Computed values

Within PET-OMat-S (machine-learned potential), the Sc-Zr-Cu compound Sc3ZrCu2 in P4/mmm, No. 123 (under biaxial strain of -2.4% in the (001) plane) (remark: without LO-TO splitting) is found to have a highest-frequency Γ mode without LO–TO splitting of 209 cm⁻¹.

CsKWO2F4 in Cm (-1.5% biaxial strain in the (001) plane) was studied in r²SCAN (remark: without LO-TO splitting), where its highest-frequency Γ mode without LO–TO splitting equals 880 cm⁻¹.

Within PET-MAD-S 1.6 (machine-learned potential), ordered In0.75Al0.25Sb in R3m, No. 160 (remark: without LO-TO splitting) is found to have a highest-frequency Γ mode without LO–TO splitting of 308 cm⁻¹.

ordered Ta0.2Nb0.8N in Amm2, No. 38 was studied in HSE06, where its mean density of states in a window of roughly ±0.2 eV centred on EF equals 0.027 states/eV per atom.

Within HSE06, CGe2Si5 in P3m1, No. 156 is found to have a cell volume per atom of 18.4 Å^3/atom.

Within r²SCAN, Hg3TeS2 in C2, No. 5 is found to have an average distance from the Hg site to its first coordination shell of 2.867 Å.

lithium titanium selenide (Li2TiSe3) in Imm2, No. 44 was studied in MACE-MPA-0 (machine-learned potential) (remark: without LO-TO splitting), where its highest-frequency Γ mode without LO–TO splitting equals 339 cm⁻¹.

Within GGA-PBEsol, LuSi2NbO8 in I-4, No. 82 is found to have a K0 of 230 GPa.

Within HISS, In2Ga2S3Se in Cm, No. 8 (under biaxial strain of +2% in the (100) plane) is found to have a calculated direct band gap of 1.788 eV.

the Mg-Pd-Al compound Mg2Pd2Al in Immm, No. 71 was studied in EAM (force field) (remark: doubtful: it relaxed to a cell whose proportions differ from the given one's by over 8%), where its cell volume per atom equals 19.2 Å^3/atom.

Sn4PbGeSi2 in I-4, No. 82 was studied in LDA, where its K0 equals 55 GPa.

Within SCAN, KTaO3 in Pm-3m (+2.4% shear strain between [001] and [110]) is found to have a strain-induced change in total energy of 2.503 meV/atom and a stress in shear of 2.628 GPa.

the Ca-Mg-Pb compound CaMgPb in P4/nmm, No. 129 (under an applied pressure of 2 GPa) was studied in GGA-PBEsol, where its min. optical phonon freq. at Γ (imag. as negative) equals 56.54 cm⁻¹.

K3O4F in I4/mmm, No. 139 was studied in GGA-PBEsol, where its min. optical phonon freq. at Γ (imag. as negative) equals 45.51 cm⁻¹.

ordered Sr0.5Ca0.5O2 in C2/m, No. 12 was studied in G0W0+BSE, where its binding energy of the first direct exciton equals 2.062 eV and its n at 589 nm including e–h interaction equals 1.745.

magnesium aluminum selenide (MgAl2Se4) in P-42m, No. 111 was studied in r²SCAN+D4 (remark: doubtful), where its hole effective mass (harmonic mean over directions) equals 0.868 m₀.

Ag2SrGeCl6 in R3 was studied in r²SCAN+rVV10+SOC, where its electron effective mass equals 1.13 m₀.

HgBeZn2S2Se2 in P2, No. 3 was studied in r²SCAN, where its min. optical phonon freq. at Γ (imag. as negative) equals 47.51 cm⁻¹.

barium titanium sulfide (Ba3Ti2S7) in I4/mmm, No. 139 (under an applied pressure of 1 GPa) was studied in HISS (remark: doubtful), where its calculated bandgap equals 0.93 eV.

Within PBEsol+DMFT, Ti3Cr2Si2C7 in R3m is found to have a largest screened d-shell local moment in the paramagnetic phase of 1.403 μB, a largest instantaneous d-electron local moment of 2.260 μB and a quasiparticle mass renormalisation of 2.661.

Within HSE12s, the Ca-Zr-Ir-Al compound CaZrIr2Al in I-4m2, No. 119 is found to have a mean density of states in a window of roughly ±0.2 eV centred on EF of 0.382 states/eV per atom, a G_VRH of 33.82 GPa, a Hill Young's modulus EH of 93.33 GPa, a c11 of 150.8 GPa, a c12 of 112.4 GPa and a c13 of 108.6 GPa.

Within r²SCAN, NbW2C in Cmcm is found to have a cell volume per atom of 13.4 Å^3/atom.

MoAl in P4/mmm was studied in SevenNet-0 (machine-learned potential) (remark: without LO-TO splitting), where its highest-frequency Γ mode without LO–TO splitting equals 264 cm⁻¹.

zinc tin telluride (Zn3SnTe4) in I-42m, No. 121 was studied in MGGAC, where its electron effective mass equals 0.23 m₀.

yttrium zirconium fluoride (YZrF6) in Fm-3m, No. 225 (uniaxially strained by +1.5% along [110], zero transverse strain) was studied in r²SCAN+rVV10, where its mean density of states in a window of roughly ±0.2 eV centred on EF equals 0.997 states/eV per atom, its strain-induced change in total energy equals 1.674 meV/atom and its uniaxial stress (tension positive) equals 1.661 GPa.

BaSiP2O8 in C2/m, No. 12 (under an applied pressure of 6 GPa) was studied in GGA-PBEsol (remark: without LO-TO splitting), where its highest-frequency Γ mode without LO–TO splitting equals 1205 cm⁻¹.

Within rVV10, ordered NbS0.75Se1.25 in P3m1, No. 156 (+2.4% [1-100] uniaxial strain) (remark: without LO-TO splitting) is found to have a highest-frequency Γ mode without LO–TO splitting of 340 cm⁻¹.

Within HSE06, Ga4TiO8 in C2/m is found to have a formation energy per atom of -2.25 eV/atom.

Within r²SCAN, Ga2B3P5 in Imm2 is found to have a cell parameter a of 3.436 Å, a lattice parameter b of 17.56 Å, a c-axis length of 4.876 Å, a density of 3.688 g/cm³ and an average nearest-neighbor distance ⟨dNN⟩ of 2.040 Å.

Mg2Zn3STe4 in R3m was studied in r²SCAN (remark: without LO-TO splitting), where its highest-frequency Γ mode without LO–TO splitting equals 316 cm⁻¹.

Within SevenNet-l3i5 (machine-learned potential), sodium silver telluride (NaAgTe) in P6_3/mmc, No. 194 (remark: without LO-TO splitting) is found to have a highest-frequency Γ mode without LO–TO splitting of 143 cm⁻¹.

Within LDA, SrTl2Sb2 in R-3m is found to have a mean density of states in a window of roughly ±0.2 eV centred on EF of 0.165 states/eV per atom.